DFT results

formula  case  theory  remark  reactive adsorption energy from the gas (negative if exothermic) [eV]
SiH2(NHtBu)2 adsorbed on bare Si(100), with buckled dimers (p(2×2))  coverage 0.42 per nm², reacted: split into SiC8H21N2 (on Si) and H (on Si), 1 Si-H bond opened  r²SCAN+rVV10  this method missed its lab check; other products may be lower  -3.39
acetone adsorbed on amorphous SiO2 with 4.1 F per nm²  coverage 0.69 per nm², reacted: its O on 1 Si, 1 of its C on 1 O, inserted into a surface bond, and in the surface 1 Si-O bond opened  rev-vdW-DF2//r²SCAN+rVV10  not checked against measurements; one small patch, and a learned potential made the glass; the surface is metastable, as it has a lower form; other products may be lower  -0.84